gaseous WMe3 (name: trimethyltungsten) was studied in ωB97M-V//ωB97X-D3(BJ), where its ground-state spin multiplicity equals 4.